DFT results

compound, symmetry, system, functional, surface energy γ [J/m2]
HfTaGe(0 0 1), P4/nmm, 7.4 Å film, r2SCAN, 2.3
ZrTaCSn(10-10), P-3m1, 11.4 Å film, PET-OMAD-S (machine-learned potential), 2.3